Calculated properties

compound  symmetry  case  theory  remark  smallest-magnitude principal value of the ²⁹Si hyperfine tensor [MHz]  intermediate-magnitude principal value of the ²⁹Si hyperfine tensor [MHz]  largest-magnitude principal component of A(²⁹Si) [MHz]
alpha-quartz SiO2  -  As–H complex (As_Si–H_i), charge -1, spin 1/2, about C1 symmetry, nucleus: Si with 4 O at 1.58 to 1.63 Å, 2.94 Å from the atom with the most spin  HSE06  this charge is never the stable one; the isotropic part lacks core polarization  -21.1  -21.7  -27.0
diamond cubic Si  Fd-3m  Al on Si's site next to Au on Si's site, charge +1, spin 1/2, about Cs symmetry, nucleus: Si with 3 Si at 2.34 to 2.36 Å and 1 Au at 2.42 Å, with the most spin  HSE06  the isotropic part lacks core polarization  -26.9  -27.7  -112
4H-SiC  P6_3mc  Mg–H complex (Mg_Si–H_i), 4H polytype, charge 0, spin 1/2, on the quasi-cubic site of Si, about C1 symmetry, nucleus: Si with 4 C at 1.85 to 1.89 Å, 1.85 Å from the atom with the most spin, the lower in isotropic coupling's size of 2 such  HSE06  the isotropic part lacks core polarization  25.3  26.0  26.3
zinc-blende SiGe  F-43m  Cu dopant on a Si site (Cu_Si), an ordered alloy, charge 0, spin 1/2, about Cs symmetry, nucleus: Si with 4 Ge at 2.40 to 2.41 Å, 2.4 Å from the atom with the most spin  HSE06  not the lowest state that a search found; not HSE06's ground state; probably depends on the cell's size; a mean over unlike nuclei or directions; sensitive to the k-mesh; the isotropic part lacks core polarization  -4.30  -5.50  -18.0
sinoite (Si2N2O)  -  O-on-N antisite defect (O_N), charge -2, spin 1/2, about C1 symmetry, nucleus: Si with 2 O at 1.71 to 1.75 Å and 2 N at 1.75 to 1.81 Å, 2.83 Å from the atom with the most spin  HSE06  this charge is never the stable one; the isotropic part lacks core polarization  -307  -308  -367
beta-Si3N4  P63/m  Au on Si's site, charge -2, spin 1/2, about C1 symmetry, nucleus: Si with 4 N at 1.65 to 1.75 Å, 3.17 Å from the atom with the most spin  HSE06  the isotropic part lacks core polarization  2.68  4.20  4.92